[r2SCAN] TiNb2TaSi4 (Pmm2) (remark: doubtful: it relaxed to a cell whose proportions differ from the given one's by over 8%): energy of formation = -0.37 eV per atom
[WC] Pt₇Mo (#187): theoretical band gap = 0.00 eV
[HISS] Sn₂InAuCu (#156): lowest optical phonon at the zone centre (negative if imaginary) = 53.75 cm⁻¹
[PBEsol] BiIn₂Te (#123) (remark: without LO-TO splitting): top optical phonon = 123 cm⁻¹
[rev-vdW-DF2] LuTlRb₂Cl₆ (#123) (remark: doubtful: the gap is so narrow that the bands may be inverted): mean electron mass = 0.89 electron masses
[HISS] CF₃I (#64), at 1 GPa: mean electron mass = 5.24 electron masses
[r2SCAN] PdTiSi (#186): density = 6.644 g/cm³, mean distance to the nearest neighbour = 2.513 Å, lattice constant a = 4.119 Å, lattice constant c = 6.205 Å, shortest distance from Pd to another atom = 2.451 Å
[r2SCAN] VZrN₂ (#156), +2% biaxial strain in the (0001) plane, other dimensions held: theoretical band gap = 0.00 eV
[HISS] MnB₂GeO₆ (#148), spins alternating (0001) planes: largest spin moment on one atom = 4.533 μB, energy relative to the ferromagnetic start = -0.32 meV per Mn atom
[r2SCAN] Gd4PtHg2Ga (Pmmm), -0.75% uniaxial strain along [010]: density of states within about 0.2 eV of the Fermi level = 0.748 states/eV per atom, spin polarisation near the Fermi level = 23.02 %, largest spin moment on one atom = 7.218 μB, energy relative to the unstrained cell = 0.103 meV/atom, uniaxial stress, positive in tension = -0.246 GPa
[r2SCAN] Zn₂Hg₂BeS₅ (#20): volume = 20.7 Å³ per atom
[PET-MAD-S 1.6 (machine-learned potential)] TiZrHf₂N₄ (#12), +3% biaxial strain in the (100) plane: volume = 11.7 Å³ per atom
[PBEsol] BaBF5 (Pmn21), +1.5% biaxial strain in the (001) plane: theoretical smallest direct gap = 7.695 eV
[r2SCAN] Be₃MgTe₄ (#215): volume = 25.4 Å³ per atom
[r2SCAN] Sn₂Pd₃Ag₃ (#160), +6.75% shear strain between [0001] and [1-100]: mean distance to the nearest neighbour = 2.762 Å, shortest distance from Sn to its first shell of neighbours = 2.736 Å, longest distance from Sn to its first shell of neighbours = 3.407 Å
[RPA@r²SCAN] Cu₃Mg₂Si (#166): energy of formation = -0.20 eV per atom